DFT results

RPBE run on F diffusion along the Σ3 (110) twist grain boundary in bcc Mo (remark: the same calculation in r2SCAN missed its lab check) finished: energy of F in the substitutional position above its ground-state configuration there = 0.00 eV, interstitial F energy relative to the most stable F site there = 0.17 eV